## AlCpCl2 adsorbed on Al/Cu-terminated θ-CuAl2(101)
optB88-vdW//rev-vdW-DF2 results
remark: the same calculation in rev-vdW-DF2 missed its lab check on binding energies
adsorption Gibbs free energy ΔG_ads(T, p) at T = 200 °C and p = 10 Pa, harmonic approximation: -0.44 eV
adsorption Gibbs free energy ΔG_ads(T, p) at T = 300 °C and p = 10 Pa, harmonic approximation: -0.18 eV
adsorption Gibbs free energy ΔG_ads(T, p) at T = 400 °C and p = 10 Pa, harmonic approximation: 0.08 eV